| compound | symmetry | case | theory | result |
|---|---|---|---|---|
| ZnCdGa2O5 | R3m | 2 + 2 superlattice | r2SCAN meta-GGA | computed E_g 0.16 eV |
| Sb2S2Te | - | freestanding sheet | r²SCAN+rVV10 | IP 6.06 eV |